| compound | symmetry | system | theory | remark | result |
|---|---|---|---|---|---|
| MgSc2SnN4 | No. 25 | neutral nitrogen vacancy (next to 2 Mg, 2 Sc and 1 Sn), supercell size: 32 atoms | GGA-PBEsol | doubtful | cell spin magnetic moment 0.108 Bohr magnetons; maximum local spin moment 0.004 Bohr magnetons |
| CrPd14Ga | No. 123 | neutral palladium vacancy (site 1 of 5), supercell size: 32 atoms | HSE12 | doubtful | cell spin magnetic moment 0.908 Bohr magnetons |
| Ag3SbF12 | No. 2 | neutral fluorine vacancy (site 4 of 6), supercell size: 32 atoms | HSE | doubtful | cell spin magnetic moment 1 Bohr magnetons |
| Sn6SiO8 | No. 119 | tungsten-on-tin substitution, 1 out of 12 | r²SCAN | doubtful: the moment doesn't fit the electron count, so bands are partly filled on this k-mesh | cell spin magnetic moment 3.111 Bohr magnetons; maximum local spin moment 1.221 Bohr magnetons |